compound  symmetry  system  method  E_strain [meV atom⁻¹]  stress along the uniaxial loading direction (positive for tension) [GPa]
monoclinic Al3Ga3Sb2PAs3  Cm  +3% [100] uniaxial strain, lateral dimensions fixed  PET-MAD-S 1.6+D3(BJ) (machine-learned potential)  7.781  3.450